Computed values

Calculations on the reaction Rh(hfac)(CO)2(g) + 7/2 N2O(g) → Rh(s) + 5/2 CF2O(g) + 1/2 CO2(g) + 4 CO(g) + 7/2 N2(g) + HF(g) (hfac: hexafluoroacetylacetonate) with r2SCAN+rVV10//rev-vdW-DF2 (remark: this method missed its lab check, putting depositions too far uphill) yield an E_elec(products) − E_elec(reactants) of -4.61 eV, a Gibbs free energy change at 200 °C for gaseous reactants and products each at 1 bar of -10.41 eV, a Gibbs free energy change at 300 °C for gaseous reactants and products each at 1 bar of -11.50 eV and a Gibbs free energy change at 400 °C for gaseous reactants and products each at 1 bar of -12.60 eV.

With RPBE//rev-vdW-DF2, we obtain for the reaction Ru(cod)(CO)3(g) + 19 N2O(g) → Ru(s) + 11 CO2(g) + 6 H2(g) + 19 N2(g) (cod: 1,5-cyclooctadiene) (remark: this method missed its lab check, putting depositions too far uphill) an E_elec(products) − E_elec(reactants) of -45.59 eV, a Gibbs free energy change at 200 °C for gaseous reactants and products each at 1 bar of -58.18 eV, a Gibbs free energy change at 300 °C for gaseous reactants and products each at 1 bar of -60.39 eV and a Gibbs free energy change at 400 °C for gaseous reactants and products each at 1 bar of -62.66 eV.

With RPBE//rev-vdW-DF2, we obtain for the reaction MoO2F2(g) + 3/2 N2H4(g) → Mo(s) + 3/2 N2(g) + 2 H2O(g) + 2 HF(g) (remark: this method missed its lab check, putting depositions too far uphill) an E_elec(products) − E_elec(reactants) of 0.11 eV, a Gibbs free energy change at 200 °C for gaseous reactants and products each at 1 bar of -2.05 eV, a Gibbs free energy change at 300 °C for gaseous reactants and products each at 1 bar of -2.46 eV and a Gibbs free energy change at 400 °C for gaseous reactants and products each at 1 bar of -2.87 eV.

With RPBE//rev-vdW-DF2, we obtain for the reaction NiCp(NO)(g) + Si2H6(g) → NiSi2(s) + CpH(g) + 5/2 H2(g) + NO(g) (remark: this method missed its lab check, putting depositions too far uphill) an E_elec(products) − E_elec(reactants) of -0.08 eV, a Gibbs free energy change at 200 °C for gaseous reactants and products each at 1 bar of -1.52 eV, a Gibbs free energy change at 300 °C for gaseous reactants and products each at 1 bar of -1.79 eV and a Gibbs free energy change at 400 °C for gaseous reactants and products each at 1 bar of -2.08 eV.

With RPBE//rev-vdW-DF2, we obtain for the reaction Mo((CH3)3CN)2(N(CH3)2)2(g) + 4 Si2Cl6(g) → MoSi2(s) + 6 SiCl4(g) + 2 CH3C(CH2)CH3(g) + 4 HCN(g) + 5 H2(g) (remark: this method missed its lab check, putting depositions too far uphill) an E_elec(products) − E_elec(reactants) of 5.32 eV, a Gibbs free energy change at 200 °C for gaseous reactants and products each at 1 bar of -4.02 eV, a Gibbs free energy change at 300 °C for gaseous reactants and products each at 1 bar of -5.63 eV and a Gibbs free energy change at 400 °C for gaseous reactants and products each at 1 bar of -7.24 eV.

With RPBE//rev-vdW-DF2, we obtain for the reaction Ir(C2H4)2Cp(g) + 41/4 O2(g) → Ir(s) + 9 CO2(g) + 4 H2(g) + 5/2 H2O(g) (remark: this method missed its lab check, putting depositions too far uphill) an E_elec(products) − E_elec(reactants) of -41.91 eV, a Gibbs free energy change at 200 °C for gaseous reactants and products each at 1 bar of -44.52 eV, a Gibbs free energy change at 300 °C for gaseous reactants and products each at 1 bar of -44.98 eV and a Gibbs free energy change at 400 °C for gaseous reactants and products each at 1 bar of -45.46 eV.

With optB88-vdW//rev-vdW-DF2, we obtain for the reaction 2 Ni(dmap)2(g) + 2 Si2Cl6(g) → Ni2Si(s) + 4 CH3N(CH3)CH2C(CH3)O(g) + 3 SiCl4(g) + 2 H2(g) (dmap: 1-dimethylamino-2-propoxide) (remark: this method missed its lab check, putting depositions too far uphill) an E_elec(products) − E_elec(reactants) of 0.72 eV, a Gibbs free energy change at 200 °C for gaseous reactants and products each at 1 bar of -4.31 eV, a Gibbs free energy change at 300 °C for gaseous reactants and products each at 1 bar of -5.20 eV and a Gibbs free energy change at 400 °C for gaseous reactants and products each at 1 bar of -6.09 eV.